Simulation summary

crystal  symmetry  case  functional  result  measured
rock-salt titanium carbide  Fm-3m  uniaxial strain ∥ [110]: +1%, transverse dimensions constant  HSE06 hybrid DFT  theoretical band-gap energy 0.00 eV  -
cobalt  R-3m  -  PBEsol+SOC  near-Fermi-level density of states (DOS, window half-width ≈ 0.2 eV) 0.956 states/eV per atom; maximum local spin moment 1.598 Bohr magnetons; largest magnitude of the atomic orbital moment μL 0.069 Bohr magnetons  Co (P63/mmc): ordered moment 1.72 μB (for Co, 0 K, neutron diffraction)